Calculated properties

GeSi₃ (space group P3m1), -1.5% axial strain in the [0001] direction by r2SCAN → hole effective mass mh* harmonically averaged over directions 0.215 mₑ, strain energy Es 3.148 meV per atom, longitudinal stress in uniaxial tension (+) or compression (−) -3.226 GPa
zinc-blende BP (space group F4̄3m), under an applied pressure of 2 GPa by PBE → hole effective mass mh* harmonically averaged over directions 0.282 mₑ
InAl₂P₂N (space group I4̄m2) by PBEsol → hole effective mass mh* harmonically averaged over directions 0.186 mₑ, G_VRH 44.06 GPa, E_VRH 114.9 GPa, C11 177.6 GPa, C12 68.75 GPa
Ga2AlP2N (space group Cm) by PBEsol → hole effective mass mh* harmonically averaged over directions 0.483 mₑ, G_VRH 59.83 GPa, E_VRH 150.9 GPa, Voigt-Reuss-Hill Poisson ratio ν_VRH 0.261, empirical-model Hv 9.035 GPa
K2PdBr4 (space group P4/mmm), +3% uniaxial strain along [001], other dimensions held by WC (remark: doubtful) → hole effective mass mh* harmonically averaged over directions 3.707 mₑ
Sr₂ZnN₂ (space group I4/mmm), constrained to the Ca₂ZnN₂ lattice by PBE+D3(BJ) → hole effective mass mh* harmonically averaged over directions 0.589 mₑ
rock-salt RbI (space group Fm3̄m), under an applied pressure of 4 GPa by GLLB-SC → hole effective mass mh* harmonically averaged over directions 0.889 mₑ
InAlP₂ (space group P4̄m2), +2.4% (100) biaxial strain, out-of-plane dimension fixed by GLLB-SC → hole effective mass mh* harmonically averaged over directions 0.292 mₑ
AlAs, +1% axial strain in the [001] direction by PBE+D3(BJ) → hole effective mass mh* harmonically averaged over directions 0.237 mₑ, strain energy Es 0.535 meV per atom, longitudinal stress in uniaxial tension (+) or compression (−) 0.759 GPa
GeC (space group R3̄m) by RPBE → hole effective mass mh* harmonically averaged over directions 0.283 mₑ
rock-salt PbSe (space group Fm3̄m), +2.4% axial strain in the [001] direction by PBE → hole effective mass mh* harmonically averaged over directions 0.131 mₑ, strain energy Es 5.322 meV per atom, longitudinal stress in uniaxial tension (+) or compression (−) 2.327 GPa [measured: unstrained PbSe (Fm-3m): hole mass 0.34 m_e (300 K)]
TiSiC₂ (space group P4̄m2) by PBE → hole effective mass mh* harmonically averaged over directions 1.217 mₑ
InP, +2% (111) biaxial strain, out-of-plane dimension fixed by r2SCAN → hole effective mass mh* harmonically averaged over directions 0.144 mₑ, strain energy Es 9.283 meV per atom, average in-plane stress (σxx + σyy)/2 (tensile > 0) 3.090 GPa [measured: unstrained InP (F-43m): hole mass 0.6 m_e (300 K)]
KAs₄O₆Br (space group P6/mmm) by MS2 → hole effective mass mh* harmonically averaged over directions 1.107 mₑ
CaZnC₂O₆ (space group R3̄) by r2SCAN → hole effective mass mh* harmonically averaged over directions 2.262 mₑ
MgBeSe2 (space group P3m1) by PBE → hole effective mass mh* harmonically averaged over directions 0.505 mₑ
bromellite (BeO), under an applied pressure of 12 GPa by LDA → hole effective mass mh* harmonically averaged over directions 1.055 mₑ
antifluorite Li2S (space group Fm-3m), +1.2% biaxial strain in the (111) plane by GLLB-SC → hole effective mass mh* harmonically averaged over directions 0.850 mₑ
rock-salt CaSe by PBE → hole effective mass mh* harmonically averaged over directions 0.388 mₑ
antifluorite Na₂O, -3% axial strain in the [001] direction by PBEsol (remark: doubtful) → hole effective mass mh* harmonically averaged over directions 1.292 mₑ
GaAlN₂ (space group P4/nmm), constrained to the ScAlN₂ lattice by PBEsol → hole effective mass mh* harmonically averaged over directions 0.721 mₑ
LiInO2 (space group I41/amd), +2% biaxial strain in the (001) plane by GLLB-SC (remark: doubtful) → hole effective mass mh* harmonically averaged over directions 1.375 mₑ
MgO by PBE → hole effective mass mh* harmonically averaged over directions 0.853 mₑ, G_VRH 118.0 GPa, E_VRH 280.5 GPa, C11 270.2 GPa, C12 90.03 GPa [measured: shear modulus 131 GPa, Young's modulus 315 GPa (ceramic, 298 K, typical value), C11 297.08 GPa (single crystal, 298 K), C12 96.5 GPa (rock salt, single crystal, 293 K)]
Na2BrCl (space group P4/mmm) by PBE → hole effective mass mh* harmonically averaged over directions 1.181 mₑ, G_VRH 12.46 GPa, E_VRH 31.26 GPa, maximum zone-centre phonon frequency ω_max of the modelled cell 167.3 cm-1, alloy formation enthalpy from the Fm3̄m parent compounds NaCl and NaBr 11.23 meV per atom, Voigt-Reuss-Hill Poisson ratio ν_VRH 0.254
NaNCO (space group R3m), biaxially strained by +1% in the (0001) plane by r2SCAN → hole effective mass mh* harmonically averaged over directions 2.367 mₑ, strain energy Es 0.228 meV per atom, average in-plane stress (σxx + σyy)/2 (tensile > 0) 0.461 GPa
Al₃P₂Sb (space group I4̄m2), biaxially strained by -0.8% in the (001) plane by PBE+D3 (remark: doubtful) → hole effective mass mh* harmonically averaged over directions 0.363 mₑ
calcite CaCO3 (space group R-3c), +1.5% uniaxial strain along [0001] by LDA → hole effective mass mh* harmonically averaged over directions 2.311 mₑ
GaAs, +3% axial strain in the [001] direction by PBE (remark: doubtful: the gap is so narrow that the bands may be inverted) → hole effective mass mh* harmonically averaged over directions 0.038 mₑ [measured: unstrained GaAs (F-43m): hole mass 0.5 m_e (298 K)]
Ca6AsP2I3 (space group C2/m) by LDA → hole effective mass mh* harmonically averaged over directions 0.601 mₑ
ZnAlInSe₄ (space group I4̄) by mBJ (remark: doubtful) → hole effective mass mh* harmonically averaged over directions 0.458 mₑ
calcite-type ScBO₃, under an applied pressure of 4.5 GPa by r2SCAN (remark: doubtful) → hole effective mass mh* harmonically averaged over directions 1.709 mₑ
ScAlN₂ (space group P3m1), biaxially strained by -3% in the (0001) plane by LAK → hole effective mass mh* harmonically averaged over directions 1.756 mₑ, strain energy Es 23.07 meV per atom, average in-plane stress (σxx + σyy)/2 (tensile > 0) -9.235 GPa